Calculated properties

formula  system  method  remark  result
silylation channel of the gas-phase WOCl4 + SiH4 reaction leading to WO(SiH3)Cl3 + HCl  -  PW6B95-D3(BJ)//ωB97X-D3(BJ)  not checked against measurements  enthalpy change from reactants to products at 298 K 66.6 kJ mol⁻¹
silylation channel of the gas-phase TaCl5 + SiHCl3 reaction leading to Ta(SiCl3)Cl4 + HCl  -  r²SCAN-D4//ωB97X-D3(BJ)  not checked against measurements  enthalpy change from reactants to products at 298 K 128.5 kJ mol⁻¹
silylation channel of the gas-phase MoO2Cl2 + Si2Cl6 reaction leading to MoO2(SiCl3)Cl + SiCl4  -  ωB97M-V//ωB97X-D3(BJ)  not checked against measurements; a species has a lower, rearranged form  enthalpy change from reactants to products at 298 K 17.2 kJ mol⁻¹; ΔG of reaction at 100 °C and 1 bar 15.5 kJ mol⁻¹; ΔG of reaction at 200 °C and 1 bar 15.1 kJ mol⁻¹; ΔG of reaction at 300 °C and 1 bar 14.8 kJ mol⁻¹; ΔG of reaction at 400 °C and 1 bar 14.4 kJ mol⁻¹
the gas-phase reaction CdEt2 → CdHEt + C2H4  -  ωB97M(2)//PBE0-D3(BJ)  not checked against measurements  reaction enthalpy change, ΔH_rxn (298 K) 91.5 kJ mol⁻¹
gas-phase reaction SiH3N(C(CH3)(NCH3))(CH3) → CH3NC(CH3)NCH2 + SiH4  -  r²SCAN-D4//PBE0-D3(BJ)  not checked against measurements  molar enthalpy of reaction at 298 K 175.5 kJ mol⁻¹
gas-phase reaction TaEtCl4 → TaHCl4 + C2H4  -  ωB97M(2)//PBE0-D3(BJ)  not checked against measurements  reaction enthalpy change, ΔH_rxn (298 K) 126.6 kJ mol⁻¹
the gas-phase reaction Zr(N(CH3)2)4 + HOSiH2OSiH2OH → Zr(OSiH2OSiH2OH)(N(CH3)2)3 + HN(CH3)2  second reactant: a molecular model of a pair of neighbouring silanols; surface modeled: silica  ωB97M-V//ωB97X-D3(BJ)  not checked against measurements; a species has a lower, rearranged form  enthalpy change from reactants to products at 298 K -118.8 kJ mol⁻¹; ΔG of reaction at 100 °C and 1 bar -108.2 kJ mol⁻¹; ΔG of reaction at 200 °C and 1 bar -105.4 kJ mol⁻¹; ΔG of reaction at 300 °C and 1 bar -102.5 kJ mol⁻¹; ΔG of reaction at 400 °C and 1 bar -99.4 kJ mol⁻¹
gas-phase reaction SiH3(hmds) → SiH2 + SiMe3(NHSiMe3)  hmds: bis(trimethylsilyl)amido  r²SCAN-D4//PBE0-D3(BJ)  not checked against measurements  reaction enthalpy change, ΔH_rxn (298 K) 295.3 kJ mol⁻¹
gas-phase reaction SbH3 + NH3 → SbH2(NH2) + H2  -  r²SCAN-D4//PBE0-D3(BJ)  not checked against measurements  reaction enthalpy change, ΔH_rxn (298 K) 35.0 kJ mol⁻¹
gas-phase reaction Al(C2H5)2(EtCp) → Al(cyclo[C(CH2CH2)CHCHCHCH])(C2H5) + C2H6  -  r²SCAN-D4//PBE0-D3(BJ)  not checked against measurements  molar enthalpy of reaction at 298 K 54.8 kJ mol⁻¹
gas-phase reaction Al(CH3CH(CH2)CH3)Br2 → Al(CH3)Br2 + CH3CHCH2  -  PBE0-D3(BJ)  not checked against measurements  molar enthalpy of reaction at 298 K 91.3 kJ mol⁻¹; entropy of reaction at 298 K and 1 bar 174 J/(mol K)
gas-phase reaction Ti(nBu)(NMe2)3 → TiH(NMe2)3 + C4H8  C4H8: 1-butene  PBE0-D3(BJ)  not checked against measurements  reaction enthalpy change, ΔH_rxn (298 K) 124.5 kJ mol⁻¹; entropy of reaction at 298 K and 1 bar 173 J/(mol K)
gas-phase reaction Al(CH2CHCH2)Cl2 → Al(CH2CHCH2)Cl + Cl  -  CCSD(T)//PBE0-D3(BJ)  not checked against measurements  molar enthalpy of reaction at 298 K 480.1 kJ mol⁻¹
gas-phase reaction CoCp(C2H4)2 + H2 → CoH(C2H4)2 + CpH  -  ωB97M(2)//PBE0-D3(BJ)  not checked against measurements; far from the other functionals; a ground state's spin is unsure  reaction enthalpy change, ΔH_rxn (298 K) 346.5 kJ mol⁻¹
gas-phase ligand exchange RhCp(CO)2 + AlCl3 → RhCl(CO)2 + AlCpCl2  -  CCSD(T)//ωB97X-D3(BJ)  not checked against measurements  enthalpy change from reactants to products at 298 K 178.1 kJ mol⁻¹
gas-phase ligand exchange between Hf(CH3O)4 and Al(CH3)3 to form Hf(CH3O)3(CH3) and Al(CH3O)(CH3)2  -  r²SCAN-D4//ωB97X-D3(BJ)  not checked against measurements  enthalpy change from reactants to products at 298 K 23.3 kJ mol⁻¹
gas-phase ligand exchange between TiBr4 and Si2H6 to form TiHBr3 and SiH3SiH2Br  -  ωB97M-V//ωB97X-D3(BJ)  not checked against measurements  enthalpy change from reactants to products at 298 K 76.5 kJ mol⁻¹; ΔG of reaction at 100 °C and 1 bar 62.9 kJ mol⁻¹; ΔG of reaction at 200 °C and 1 bar 59.0 kJ mol⁻¹; ΔG of reaction at 300 °C and 1 bar 55.0 kJ mol⁻¹; ΔG of reaction at 400 °C and 1 bar 51.0 kJ mol⁻¹
the gas-phase reaction SiH3(tBu) → SiH2 + isobutane  -  ωB97M(2)//PBE0-D3(BJ)  -  reaction enthalpy change, ΔH_rxn (298 K) 217.8 kJ mol⁻¹
gas-phase reaction Rh(cod)Cp → Rh(cyclo[CH2CH2CHCHCH2CHCHCH]) + CpH  cod: 1,5-cyclooctadiene  PBE0-D3(BJ)  not checked against measurements; a ground state's spin is unsure  molar enthalpy of reaction at 298 K 372.1 kJ mol⁻¹; entropy of reaction at 298 K and 1 bar 196 J/(mol K)
gas-phase reaction ZnCl(NHiPr) → ZnHCl + HN=CMe2  -  ωB97M-V//PBE0-D3(BJ)  not checked against measurements  reaction enthalpy change, ΔH_rxn (298 K) 78.4 kJ mol⁻¹; ΔrG (298 K, 1 bar) 33 kJ mol⁻¹; ΔrG (500 K, 1 bar) 1 kJ mol⁻¹; ΔrG (700 K, 1 bar) -32 kJ mol⁻¹
gas-phase reaction P(CH3)3 → P(CH3)2 + CH3  -  CCSD(T)//PBE0-D3(BJ)  -  molar enthalpy of reaction at 298 K 305.5 kJ mol⁻¹
gas-phase ligand exchange between TiF4 and AlH3 to form TiHF3 and AlH2F  -  r²SCAN-D4//ωB97X-D3(BJ)  not checked against measurements  enthalpy change from reactants to products at 298 K 20.7 kJ mol⁻¹
gas-phase reaction CH3C(O)CHCCH2 → CH3CO + CH2CCH  -  ωB97M-V//PBE0-D3(BJ)  not checked against measurements  molar enthalpy of reaction at 298 K 321.2 kJ mol⁻¹
gas-phase reaction IrH(CO)4 → Ir(CO)4 + H  -  RPBE//PBE0-D3(BJ)  not checked against measurements  molar enthalpy of reaction at 298 K 274.0 kJ mol⁻¹
protonolysis reaction MoCl5(g) + HCOOH(g) → Mo(HCOO)Cl4(g) + HCl(g)  -  ωB97M-V//ωB97X-D3(BJ) (ωB97X-V for some structures)  this method missed its lab check on transition metals' reaction enthalpies  enthalpy change from reactants to products at 298 K -14.9 kJ mol⁻¹; ΔG of reaction at 100 °C and 1 bar -4.2 kJ mol⁻¹; ΔG of reaction at 200 °C and 1 bar -1.7 kJ mol⁻¹; ΔG of reaction at 300 °C and 1 bar 0.6 kJ mol⁻¹; ΔG of reaction at 400 °C and 1 bar 2.7 kJ mol⁻¹
gas-phase ligand exchange between InF3 and Al(CH3)3 to form In(CH3)F2 and Al(CH3)2F  -  CCSD(T)//ωB97X-D3(BJ)  not checked against measurements  enthalpy change from reactants to products at 298 K -172.1 kJ mol⁻¹
gas-phase oxidative addition RhCp + CH4 → RhH(CH3)Cp  -  ωB97M-V//ωB97X-D3(BJ)  this method missed its lab check on transition metals' reaction enthalpies  enthalpy change from reactants to products at 298 K -41.5 kJ mol⁻¹; ΔG of reaction at 100 °C and 1 bar 8.1 kJ mol⁻¹; ΔG of reaction at 200 °C and 1 bar 21.7 kJ mol⁻¹; ΔG of reaction at 300 °C and 1 bar 35.0 kJ mol⁻¹; ΔG of reaction at 400 °C and 1 bar 48.0 kJ mol⁻¹
the gas-phase protolysis SiHCl3 + HCl → SiCl4 + H2  -  PBE0-D3(BJ)//ωB97X-D3(BJ)  -  enthalpy change from reactants to products at 298 K -73.8 kJ mol⁻¹
gas-phase reaction SeH(OH) → Se + H2O  -  ωB97M(2)//PBE0-D3(BJ)  not checked against measurements  reaction enthalpy change, ΔH_rxn (298 K) 82.0 kJ mol⁻¹
the gas-phase reaction V(NMe2)4 + H2O → V(NMe2)3(OH) + HNMe2  -  PBE0-D3(BJ)  not checked against measurements  reaction enthalpy change, ΔH_rxn (298 K) -24.4 kJ mol⁻¹; entropy of reaction at 298 K and 1 bar 44 J/(mol K)
protonolysis reaction Al(CH3)2Cl(g) + HI(g) → Al(CH3)2I(g) + HCl(g)  -  r²SCAN-D4//ωB97X-D3(BJ)  -  enthalpy change from reactants to products at 298 K 14.4 kJ mol⁻¹
the gas-phase silylation ScCl3 + SiHCl3 → Sc(SiCl3)Cl2 + HCl  -  PW6B95-D3(BJ)//ωB97X-D3(BJ)  not checked against measurements  enthalpy change from reactants to products at 298 K 140.5 kJ mol⁻¹